Computed values

| Compound | System | Functional | Remark | Upper bound on the total one-step unimolecular decomposition rate constant, as log10(k/s⁻¹), at 200 °C |
|---|---|---|---|---|
| gaseous IrH(PF3)4 | 10 Pa in 100 Pa of N2 | unimolecular rate theory on ωB97M-V//PBE0-D3(BJ) | this method missed its lab check on main-group rates | 1.5 |